| Formula | Space group | Case | Method | Remark | Result |
|---|---|---|---|---|---|
| tetragonal ordered Cd₀.₅Hg₀.₅S | #115 | - | HSE06 | - | wavenumber of the lowest-lying optical phonon at the Brillouin zone centre (negative if imaginary) 27.80 cm^-1 |
| cubic Mg₃InN | #221 | - | PET-OMAD-S (machine-learned potential) | - | atomic volume 16.6 A^3/atom |
| Ta6PdSb | Pm-3 | - | MACE-MPA-0 (machine-learned potential) | without LO-TO splitting | ω_max(Γ) 131 cm^-1 |
| SnSiSSe3 | P3m1 | - | optB88-vdW | - | atomic volume 23.9 A^3/atom |
| cubic MgCu₂Sn | #225 | - | PET-OMAD-S (machine-learned potential) | - | atomic volume 15.6 A^3/atom |
| tetragonal KAgC₂ | #123 | - | HSE06 | - | computed energy band gap 3.35 eV |
| tetragonal BaCdIn₃ | #119 | - | LDA | doubtful: it includes the strain energy of another functional's geometry | formation enthalpy -0.42 eV/atom |
| tetragonal Mo₂Co₂PtNi | #123 | - | r²SCAN | without LO-TO splitting | ω_max(Γ) 285 cm^-1 |
| tetragonal Ni₂PdGe | #123 | - | N12 | without LO-TO splitting | ω_max(Γ) 264 cm^-1 |
| tetragonal V₈Au | #139 | +2% biaxial strain parallel to (001) | GGA-PBEsol | - | electronic density of states near the Fermi level (within about 0.2 eV) 1.026 states/eV per atom; E(ε) − E(0) 9.515 meV/atom; avg. in-plane stress (+ = tension) 5.703 GPa |
| orthorhombic Cu₂GeS₃ | #44 | -2.25% [010] uniaxial strain | vdW-DF-cx | - | electronic density of states near the Fermi level (within about 0.2 eV) 0.093 states/eV per atom; E(ε) − E(0) 2.722 meV/atom; uniaxial stress (tension positive) -2.077 GPa |
| orthorhombic ZnAgIn₂Al₆ | #38 | - | HSEsol | - | compression modulus 69 GPa |
| rhombohedral YSc₅AlN₇ | #160 | -3% strain along [1-100], no Poisson relaxation | GGA-PBEsol | - | wavenumber of the lowest-lying optical phonon at the Brillouin zone centre (negative if imaginary) 89.26 cm^-1 |
| tetragonal TiCu₃Al₂ | #123 | - | r²SCAN | - | electronic density of states near the Fermi level (within about 0.2 eV) 0.313 states/eV per atom; spin polarisation in the vicinity of the Fermi level 4.65 %; GH 71.87 GPa; Young's modulus E in the Hill approximation 183.8 GPa; C11 199.4 GPa; C12 99.88 GPa |
| orthorhombic Li₂MgI₄ | #65 | constrained to the Li₂CdI₄ lattice | HISS+SOC | - | computed minimum vertical band gap 4.550 eV |
| Sr2NiP | Amm2 | - | r²SCAN | - | electronic density of states near the Fermi level (within about 0.2 eV) 0.721 states/eV per atom; mean carrier speed at the Fermi energy 2.339 10⁵ m/s; ħω_p (directional average) 2.464 eV; bulk resistivity × MFP, directional mean 23.26 10⁻¹⁶ Ω m² |